Mg4Rh2AuCu (R-3m), neutral Mg vacancy (14-fold site), 32-atom cell | PBEsol | density of states N(E) averaged over approximately EF ± 0.4 eV 0.373 states/eV per atom
Sn2AuPd3Sb6 (R-3), copper replacing palladium (Cu_{Pd}), 1 out of 6 | HSEsol | density of states N(E) averaged over approximately EF ± 0.4 eV 0.365 states/eV per atom
Ta3VCr7Al (P3m1), neutral Cr vacancy (site 2 of 3), 36-atom cell | PBEsol | density of states N(E) averaged over approximately EF ± 0.4 eV 0.936 states/eV per atom
W3Nb (P4_2/mmc), neutral tungsten-on-niobium antisite (W_{Nb}), 32 atoms per supercell | r2SCAN | density of states N(E) averaged over approximately EF ± 0.4 eV 0.593 states/eV per atom